First-principles data

PBEsol run on ScAl4Sb3P2 [P1] (remark: doubtful) finished: static dielectric constant κ = 14.1
PBEsol run on SnHfGe2O8 [No. 47] finished: static dielectric constant κ = 17.4
r²SCAN run on Li2RbAsBr6 [No. 148] finished: static dielectric constant κ = 11.3
PBEsol run on Mg3Ba3AsN2H3 [No. 146] (remark: doubtful) finished: static dielectric constant κ = 21.8
PBEsol run on KNaBa2Br6 [R3], -0.75% biaxial strain in the (0001) plane finished: static dielectric constant κ = 6.2
LDA run on InCuBe2Te4 [No. 121] (remark: doubtful) finished: static dielectric constant κ = 11.6
r²SCAN run on ZnNaKTe2 [No. 119] finished: static dielectric constant κ = 18.9
r2SCAN+D3(BJ)-ATM run on AgLiSn2Br6 [R3], on the lattice of NaLiSn2Br6 finished: static dielectric constant κ = 15.6